DFT results

Crystal; Space group; Case; measured; Functional; Remark; Result
c-zirconium(IV) nitride; I-43d; gallium in an interstitial position (Ga_{i}); -; r2SCAN; may include the filling of a band; binding energy of one added Ga atom -7.74 eV
AgCo2La2; Cmmm; -; -; r2SCAN; -; formation energy -0.1 eV per atom
sodium cyanate (NaOCN); R3m; -; density 1.937 g/cm³ (F5_1 type); r2SCAN; -; "density 1.94 g/cm³; energy above competing phases 79 meV/atom; cohesive energy 5.12 eV/atom"
ZrAuGa2; P4/mmm; (110) surface; -; r2SCAN; -; surface energy 1.5 J/m²
Ga16Co47Sc; Fmm2; -; -; r2SCAN; -; magnetic moment 1.2 μB per atom
Ga4SnO8; C2/m; -; -; derived from a search for surface states (r2SCAN); -; share of the crystal's semilocal gap that the face keeps 68 %
K2NiF4-type dicalcium silicate; I4/mmm; -; Ca2SiO4 (α'): density 3.31 g/cm³; r2SCAN+rVV10; -; "density 3.90 g/cm³; energy above competing phases 126 meV/atom; cohesive energy 6.18 eV/atom"
ZnBaB2O5; C2; -; -; HSE06; -; computed band gap 5.5 eV